DFT results

compound & symmetry & functional & result \\
\hline
NaLiTaNbO6 & R3 & SevenNet-l3i5 (machine-learned potential) & Voigt–Reuss–Hill shear modulus 47.11 GPa; E_Hill 120.1 GPa; C11 164.4 GPa; C12 45.91 GPa; C13 49.70 GPa; C33 179.4 GPa \\
Na₂NbBiO₆ (sodium niobium bismuth oxide) & R3 & MACE-MPA-0 (machine-learned potential) & Voigt–Reuss–Hill shear modulus 31.70 GPa; E_Hill 82.13 GPa; C11 153.9 GPa; C12 74.24 GPa; C13 29.50 GPa; C33 80.14 GPa \\
Ca2ZrTiO6 & P4/mmm & MACE-MPA-0 (machine-learned potential) & Voigt–Reuss–Hill shear modulus 85.80 GPa; E_Hill 220.1 GPa; C11 280.6 GPa; C12 139.9 GPa; C13 89.26 GPa; C33 322.9 GPa \\
ordered SrZr₀.₅Ti₀.₅O₃ & Amm2 & SevenNet-0+D3(BJ) (machine-learned potential) & Voigt–Reuss–Hill shear modulus 45.07 GPa; E_Hill 121.2 GPa; isotropic Poisson ratio (VRH) 0.345; longitudinal sound velocity vl (polycrystalline) 6.156 km s⁻¹; polycrystalline shear wave velocity 2.993 km s⁻¹; ΘD (elastic) 420.0 K \\